Simulation summary

Task: estimate the r2SCAN shifted to the HSE06 gap result for Sr2HfGeO6 (P4/mmm).
Answer: long-wavelength refractive index 1.95, high-frequency dielectric constant 3.80, RI at 589 nm 1.98, static electronic birefringence 0.014, birefringence (λ = 589 nm) 0.015 and νd 43

Q: What does r2SCAN shifted to the HSE06 gap give for CeHgV2O8 (I-4m2, no. 119)?
A: The long-wavelength refractive index is 2.26, the high-frequency dielectric constant is 5.11, the RI at 589 nm is 2.40, the static electronic birefringence is 0.126, the birefringence (λ = 589 nm) is 0.139 and the νd is 10.

Q: What does r2SCAN shifted to the HSE06 gap give for TlMgVO4 (F-43m, no. 216)?
A: The long-wavelength refractive index is 1.80, the high-frequency dielectric constant is 3.22, the RI at 589 nm is 1.84, the νd is 24, the threshold energy for direct absorption of 1 per micrometer is 5.02 eV and the computed onset energy in excess of the band gap Eg is 0.00 eV.

Q: What does r2SCAN shifted to the HSE06 gap give for rubidium germanide (RbGe) (I41/acd, no. 142)?
A: The long-wavelength refractive index is 2.80, the high-frequency dielectric constant is 7.81, the RI at 589 nm is 3.72, the static electronic birefringence is 0.018, the birefringence (λ = 589 nm) is 0.024 and the threshold energy for direct absorption of 1 per micrometer is 1.79 eV.

Q: What does r2SCAN+rVV10 shifted to the HSE06 gap give for Na2SrZnSb2 (Pmc21, no. 26)?
A: The long-wavelength refractive index is 3.26, the high-frequency dielectric constant is 10.6, the RI at 589 nm is 4.11, the static electronic birefringence is 0.149, the birefringence (λ = 589 nm) is 0.539 and the threshold energy for direct absorption of 1 per micrometer is 0.82 eV.

Task: estimate the r2SCAN+rVV10 shifted to the HSE06 gap result for SrCa2Bi2 (P-3m1).
Answer: long-wavelength refractive index 2.95, high-frequency dielectric constant 8.70, RI at 589 nm 4.25, static electronic birefringence 0.101, birefringence (λ = 589 nm) 0.168 and threshold energy for direct absorption of 1 per micrometer 1.74 eV

Q: What does r2SCAN+U+rVV10 shifted to the HSE06 gap give for high-temperature monoclinic chromium triiodide?
A: The long-wavelength refractive index is 2.52, the high-frequency dielectric constant is 6.34, the RI at 589 nm is 3.35, the static electronic birefringence is 0.142, the birefringence (λ = 589 nm) is 0.477 and the threshold energy for direct absorption of 1 per micrometer is 2.00 eV.

Q: What does r2SCAN+rVV10 shifted to the HSE06 gap give for K3Ca2UTe6 (C2/m, no. 12)?
A: The long-wavelength refractive index is 2.52, the high-frequency dielectric constant is 6.37, the RI at 589 nm is 2.48, the static electronic birefringence is 0.167, the birefringence (λ = 589 nm) is 0.323 and the threshold energy for direct absorption of 1 per micrometer is 1.64 eV.

Task: estimate the r2SCAN+U shifted to the HSE06 gap result for MnIn2HfO6 (R3, no. 146).
Answer: long-wavelength refractive index 2.01, high-frequency dielectric constant 4.06, RI at 589 nm 2.07, static electronic birefringence 0.056, birefringence (λ = 589 nm) 0.066 and threshold energy for direct absorption of 1 per micrometer 3.03 eV

Q: What does r2SCAN+rVV10 shifted to the HSE06 gap give for TeSeI2 (Cm, no. 8)?
A: The long-wavelength refractive index is 3.41, the high-frequency dielectric constant is 11.6, the RI at 589 nm is 4.45, the static electronic birefringence is 0.553, the birefringence (λ = 589 nm) is 1.996 and the threshold energy for direct absorption of 1 per micrometer is 1.13 eV.

Q: What does r2SCAN shifted to the HSE06 gap + spin-orbit coupling give for FrBi2F7 (Cmmm, no. 65)?
A: The long-wavelength refractive index is 1.73, the high-frequency dielectric constant is 2.99, the RI at 589 nm is 1.77, the static electronic birefringence is 0.061, the birefringence (λ = 589 nm) is 0.089 and the νd is 21.

Q: What does r2SCAN+rVV10 shifted to the HSE06 gap give for InAsSe3S (P1, no. 1)?
A: The long-wavelength refractive index is 2.66, the high-frequency dielectric constant is 7.08, the RI at 589 nm is 3.00, the static electronic birefringence is 0.143, the birefringence (λ = 589 nm) is 0.274 and the threshold energy for direct absorption of 1 per micrometer is 2.47 eV.

Q: What does r2SCAN shifted to the HSE06 gap give for LiVOsSi (F-43m, no. 216)?
A: The long-wavelength refractive index is 4.98, the high-frequency dielectric constant is 24.8, the RI at 589 nm is 5.61, the threshold energy for direct absorption of 1 per micrometer is 1.54 eV, the computed onset energy in excess of the band gap Eg is 0.63 eV and the threshold energy for direct absorption of 10 per micrometer is 1.56 eV.

Q: What does r2SCAN shifted to the HSE06 gap give for Nd2HgO4 (C2/m, no. 12)?
A: The long-wavelength refractive index is 2.05, the high-frequency dielectric constant is 4.22, the RI at 589 nm is 2.10, the static electronic birefringence is 0.136, the birefringence (λ = 589 nm) is 0.148 and the νd is 29.

Q: What does r2SCAN+rVV10 shifted to the HSE06 gap give for P-copper tungsten sulfide?
A: The long-wavelength refractive index is 2.57, the high-frequency dielectric constant is 6.61, the RI at 589 nm is 2.81, the static electronic birefringence is 0.284, the birefringence (λ = 589 nm) is 0.362 and the threshold energy for direct absorption of 1 per micrometer is 2.76 eV.

Task: estimate the r2SCAN+U shifted to the HSE06 gap result for Na3Cr3TiO8 (R-3m, no. 166).
Answer: long-wavelength refractive index 1.97, high-frequency dielectric constant 3.87, RI at 589 nm 2.01, static electronic birefringence 0.195, birefringence (λ = 589 nm) 0.218 and νd 29

Task: estimate the r2SCAN+U shifted to the HSE06 gap result for CePuCl6 (P-6, no. 174).
Answer: long-wavelength refractive index 1.84, high-frequency dielectric constant 3.39, RI at 589 nm 1.87, static electronic birefringence 0.050, birefringence (λ = 589 nm) 0.058 and νd 39

Q: What does r2SCAN shifted to the HSE06 gap + spin-orbit coupling give for YbBPO5 (P3221)?
A: The long-wavelength refractive index is 1.71, the high-frequency dielectric constant is 2.93, the RI at 589 nm is 1.74, the static electronic birefringence is 0.012, the birefringence (λ = 589 nm) is 0.012 and the νd is 35.

Q: What does r2SCAN shifted to the HSE06 gap give for hafnium titanate (HfTiO4) (P21212, no. 18)?
A: The long-wavelength refractive index is 2.22, the high-frequency dielectric constant is 4.92, the RI at 589 nm is 2.28, the static electronic birefringence is 0.086, the birefringence (λ = 589 nm) is 0.103 and the νd is 25.
In experiments on HfTiO4 (orthorhombic, Pbcn), the refractive index is 2.2 (film, at 550 nm, annealed, XPS Hf:Ti 0.38:0.62).

Q: What does r2SCAN shifted to the HSE06 gap give for Na2PtCl2F4 (C2/m, no. 12)?
A: The long-wavelength refractive index is 1.65, the high-frequency dielectric constant is 2.72, the RI at 589 nm is 1.69, the static electronic birefringence is 0.261, the birefringence (λ = 589 nm) is 0.307 and the νd is 21.

Task: estimate the r2SCAN shifted to the HSE06 gap result for AgPtO2 (C2/m, no. 12).
Answer: long-wavelength refractive index 3.16, high-frequency dielectric constant 9.98, RI at 589 nm 4.01, static electronic birefringence 0.612, birefringence (λ = 589 nm) 1.409 and threshold energy for direct absorption of 1 per micrometer 1.87 eV

Task: estimate the r2SCAN+U shifted to the HSE06 gap result for BaMnNpO5 (C2/c, no. 15).
Answer: long-wavelength refractive index 2.13, high-frequency dielectric constant 4.53, RI at 589 nm 2.27, static electronic birefringence 0.146, birefringence (λ = 589 nm) 0.184 and threshold energy for direct absorption of 1 per micrometer 2.72 eV

Q: What does r2SCAN shifted to the HSE06 gap give for KBaLaF6 (P-6, no. 174)?
A: The long-wavelength refractive index is 1.53, the high-frequency dielectric constant is 2.33, the RI at 589 nm is 1.53, the static electronic birefringence is 0.007, the birefringence (λ = 589 nm) is 0.007 and the νd is 97.

Q: What does r2SCAN shifted to the HSE06 gap give for ZnAlBS4 (I-4, no. 82)?
A: The long-wavelength refractive index is 2.27, the high-frequency dielectric constant is 5.15, the RI at 589 nm is 2.35, the static electronic birefringence is 0.009, the birefringence (λ = 589 nm) is 0.007 and the νd is 24.

Task: estimate the r2SCAN shifted to the HSE06 gap result for delafossite copper scandium oxide (R-3m, no. 166).
Answer: long-wavelength refractive index 2.19, high-frequency dielectric constant 4.81, RI at 589 nm 2.30, static electronic birefringence 0.158, birefringence (λ = 589 nm) 0.201 and νd 15

Q: What does r2SCAN+rVV10 shifted to the HSE06 gap give for C14H15AlBCl4NO2 (P-1, no. 2)?
A: The long-wavelength refractive index is 1.72, the high-frequency dielectric constant is 2.98, the RI at 589 nm is 1.76, the static electronic birefringence is 0.293, the birefringence (λ = 589 nm) is 0.339 and the νd is 24.

Task: estimate the r2SCAN shifted to the HSE06 gap + spin-orbit coupling result for AuAsF6 (Ia-3, no. 206).
Answer: long-wavelength refractive index 1.63, high-frequency dielectric constant 2.65, RI at 589 nm 1.68, threshold energy for direct absorption of 1 per micrometer 2.53 eV, computed onset energy in excess of the band gap Eg 0.47 eV and threshold energy for direct absorption of 10 per micrometer 5.44 eV

Q: What does r2SCAN+rVV10 shifted to the HSE06 gap give for C10H6Br2Cl4CuN2 (C2/c)?
A: The long-wavelength refractive index is 1.81, the high-frequency dielectric constant is 3.27, the RI at 589 nm is 1.86, the static electronic birefringence is 0.185, the birefringence (λ = 589 nm) is 0.188 and the νd is 21.

Task: estimate the r2SCAN+U shifted to the HSE06 gap result for NaUCl5 (C2/c).
Answer: long-wavelength refractive index 1.68, high-frequency dielectric constant 2.84, RI at 589 nm 1.71, static electronic birefringence 0.068, birefringence (λ = 589 nm) 0.075 and νd 31

Task: estimate the r2SCAN shifted to the HSE06 gap result for RaSrF4 (I41/amd, no. 141).
Answer: long-wavelength refractive index 1.50, high-frequency dielectric constant 2.25, RI at 589 nm 1.51, static electronic birefringence 0.001, birefringence (λ = 589 nm) 0.001 and νd 96

Q: What does r2SCAN shifted to the HSE06 gap give for RbK3Cd2H8 (P-3m1, no. 164)?
A: The long-wavelength refractive index is 1.68, the high-frequency dielectric constant is 2.82, the RI at 589 nm is 1.73, the static electronic birefringence is 0.022, the birefringence (λ = 589 nm) is 0.031 and the νd is 19.

Q: What does r2SCAN+rVV10 shifted to the HSE06 gap give for Ra2NpS4 (Pbam, no. 55)?
A: The long-wavelength refractive index is 2.23, the high-frequency dielectric constant is 4.97, the RI at 589 nm is 2.35, the static electronic birefringence is 0.084, the birefringence (λ = 589 nm) is 0.142 and the threshold energy for direct absorption of 1 per micrometer is 2.54 eV.